First-principles data

MGGAC gives iron on the nickel site (site 2 of 2) in RhNi₄Cu₁₅ intermetallic (space group P4/mmm, tetragonal) (x_Fe = 25%) a density of states within about 0.4 eV of the Fermi energy of 0.649 states/eV per atom, a spin polarization near EF of -13.29 %, a total magnetic moment per cell of 3.148 μ_B and a largest on-site spin moment of 3.136 μ_B.
OFR2 predicts that Ta3NbIr8 (space group P1) has a density of states within about 0.4 eV of the Fermi energy of 0.628 states/eV per atom.
HSE03+SOC predicts that C₂InSiTi₄ (space group P6̄m2, hexagonal) has a density of states within about 0.4 eV of the Fermi energy of 0.322 states/eV per atom.
r²SCAN+SOC gives Ba₂AgPd₃Zn₄ intermetallic (space group C222, orthorhombic) a density of states within about 0.4 eV of the Fermi energy of 0.409 states/eV per atom.
rVV10 gives palladium gold oxide (PdAuO₂) (space group P6₃/mmc, hexagonal) a density of states within about 0.4 eV of the Fermi energy of 0.598 states/eV per atom.
DFT (PBEsol) predicts that tantalum tungsten silicide (TaW₄Si₁₀) (space group I4/mmm, tetragonal) has a density of states within about 0.4 eV of the Fermi energy of 0.177 states/eV per atom.
N12 gives calcium indium nitride (Ca₉In₄N) (space group P1̄, triclinic) a density of states within about 0.4 eV of the Fermi energy of 0.700 states/eV per atom.
rev-vdW-DF2 predicts that a neutral vacancy on the carbon sublattice (site 1 of 6) in C₆Nb₃Si₂W (space group P3m1, trigonal) (36-site supercell) has a density of states within about 0.4 eV of the Fermi energy of 0.483 states/eV per atom.
HISS predicts that Fe8Co7Ni (space group I4/mmm) has a density of states within about 0.4 eV of the Fermi energy of 0.186 states/eV per atom, a spin polarization near EF of 6.75 % and a largest on-site spin moment of 3.484 μ_B.
HSE06 hybrid DFT gives a neutral Y vacancy in YCoSi (space group P4/nmm) (24-atom cell) a density of states within about 0.4 eV of the Fermi energy of 0.323 states/eV per atom.
r²SCAN+D3(BJ) predicts that chlorine on the selenium site (next to 2 Ir and 1 Ni) in iridium nickel selenide (IrNiSe₄) (space group C2/m, monoclinic) (sublattice concentration 1/24) has a density of states within about 0.4 eV of the Fermi energy of 0.396 states/eV per atom.
DFT-LDA predicts that platinum on the nickel site in TiNiAl₅ intermetallic (space group P4/mmm, tetragonal) (sublattice concentration 1/4) has a density of states within about 0.4 eV of the Fermi energy of 0.495 states/eV per atom.